RaAl2Te4 (space group I422), substitutional Cs impurity at the Ra site (Cs_Ra), substitution level 1/4
functional: GGA-PBEsol
calculated largest energy gap near the Fermi level: 1.528 eV
calculated energy of the lowest unoccupied state relative to the highest occupied state: 0.000 eV

FrRuF6 (space group R-3m), neutral F-site vacancy (V_F), cell size N_atoms = 24
functional: r²SCAN
remark: doubtful
calculated largest energy gap near the Fermi level: 0.703 eV

In7GaTe2Se6 (space group P3m1)
functional: r2SCAN+rVV10
calculated largest energy gap near the Fermi level: 0.724 eV
calculated energy of the lowest unoccupied state relative to the highest occupied state: 0.724 eV

LiAg2SbSe4 (space group I-4)
functional: evGW0@r2SCAN
remark: doubtful
calculated largest energy gap near the Fermi level: 0.986 eV